We ran r2SCAN meta-GGA on triclinic Bi<sub>3</sub>AsO<sub>6</sub> (space group P-1) and found that its volume per atom is 18 Å³/atom.

We ran r2SCAN meta-GGA on monoclinic Cu<sub>3</sub>Ga<sub>4</sub>Al<sub>7</sub>O<sub>18</sub> (space group C2/m) and found that its crystal density is 4.90 g/cc, its energy relative to competing phases is 44 meV atom⁻¹ and its cohesive energy of the solid is 5.59 eV/atom.